Within DFT (r2SCAN), TiBeP in P4/nmm is found to have a shear modulus G of 75 GPa and a Young's modulus of 191 GPa.
Within DFT (r2SCAN), KPd₂Pb₂ in I4/mmm is found to have a net magnetization of 0.00 μ_B/atom.